compound  symmetry  theory  calculated Eg (direct) [eV]
Ag2GeO2  C2/c, no. 15  LAK  1.935
InSc3O6  R3, no. 146  DFT-HSE06  5.426